DFT results

compound & space group & theory & result \\
\hline
behierite (TaBO4) & - & r2SCAN & mean linear thermal expansion at 300 K in the full quasi-harmonic approximation by r2SCAN 3.1 10⁻⁶/K; share of the positive part of the expansion at 300 K that modes with a negative Grüneisen parameter cancel, by r2SCAN 2 %; ratio of the lattice thermal conductivity to the linear expansion at 300 K in r2SCAN 14.98 MW/m \\
CsRbMgCd2Te4 & Pbam & r2SCAN+rVV10 & magnetic moment 0.0 μB per atom \\
Ba7Ir6O19 & C2/m & HSE06 & theoretical least direct gap 1.11 eV \\
AgNO3 & No. 19 & HSE06+D3 & theoretical band gap 3.9 eV \\